According to r²SCAN with HSE06 band edges, a zirconium-on-calcium antisite (Zr_Ca) in ZrCa2O4 (Pbam) (optimal growth conditions for forming the defect) (remark: further charges may be stable) has a formation energy for E_F in the middle of the band gap of -2.40 eV.